{"formula": "YSc3Al2N6", "sg": "C2", "xc": "DFT (r2SCAN)", "hole conductivity effective mass (directional harmonic mean) [m_e]": 0.415}
{"formula": "HfSiC2", "sg": "P63mc", "xc": "DFT-PBE", "hole conductivity effective mass (directional harmonic mean) [m_e]": 1.329}
{"formula": "Ca2LaTaO6", "sg": "I4/m", "xc": "DFT-PBE", "remark": "doubtful", "hole conductivity effective mass (directional harmonic mean) [m_e]": 1.559}
{"formula": "NaLiNb2O6", "sg": "R3", "case": "at 3 GPa", "xc": "DFT-PBE", "hole conductivity effective mass (directional harmonic mean) [m_e]": 2.563}
{"formula": "In2Ga3N5", "sg": "R3m", "xc": "DFT (LDA)", "hole conductivity effective mass (directional harmonic mean) [m_e]": 0.213}
{"formula": "Ge2SnSiO8", "sg": "Immm", "case": "-2.4% biaxial strain in the (010) plane, other dimensions held", "xc": "DFT-PBEsol", "hole conductivity effective mass (directional harmonic mean) [m_e]": 1.271, "mean in-plane stress (negative in compression) [GPa]": -17.58}
{"formula": "Tl3GeF7", "sg": "P4/mbm", "case": "-1.6% biaxial strain in the (001) plane", "xc": "DFT-PBEsol", "hole conductivity effective mass (directional harmonic mean) [m_e]": 1.089, "energy relative to the unstrained structure [meV per atom]": 1.425, "mean in-plane stress (negative in compression) [GPa]": -0.627}
{"formula": "Sc3Ga2AlN6", "sg": "P3m1", "case": "+3% biaxial strain in the (0001) plane", "xc": "WC", "hole conductivity effective mass (directional harmonic mean) [m_e]": 2.070}